{"compound": "S2Sn", "system": "atomically thin sheet, +1% biaxial strain in its plane", "method": "HSE06@PBE", "calculated direct gap Eg,dir [eV]": 2.691}
{"compound": "trigonal BeHg2Se2Te", "space_group": "P3m1", "method": "SCAN0", "calculated direct gap Eg,dir [eV]": 1.359}
{"compound": "Bi2SiN2O2", "space_group": "P-3m1", "method": "evGW0@r2SCAN", "calculated direct gap Eg,dir [eV]": 2.116, "median of the optical transition energies [eV]": 5.736}
{"compound": "orthorhombic CaMgO6Sn2", "space_group": "Pmn21", "system": "on the lattice of CaMgTi2O6", "method": "B1WC", "calculated direct gap Eg,dir [eV]": 4.721}
{"compound": "cubic Au3Bi4La3", "space_group": "I-43d", "system": "at 0.5 GPa", "method": "SOGGA", "calculated direct gap Eg,dir [eV]": 0.431}
{"compound": "Bi2O2Te", "space_group": "I4/mmm", "system": "+1% uniaxial strain along [110], other dimensions held", "method": "MN12-SX", "calculated direct gap Eg,dir [eV]": 1.645}
{"compound": "monoclinic Bi4SSeTe4", "space_group": "P2/m", "method": "evGW@r2SCAN", "calculated direct gap Eg,dir [eV]": 0.701}
{"compound": "Sb4S2TeSeCl4", "space_group": "Cm", "method": "LDA", "calculated direct gap Eg,dir [eV]": 1.363}